Simulation summary

When XeF2/Si(100)-(2×1)-F (one F bonded to each dimer atom) (coverage 0.85 per nm², intact) is calculated with r2SCAN+rVV10 (remark: at best metastable, as a reacted form is lower in r2SCAN+rVV10), the minimum non-bonding separation of adsorbate F from surface Si is 2.94 angstrom and the largest change in Xe-F bond length on adsorption is 0.065 angstrom.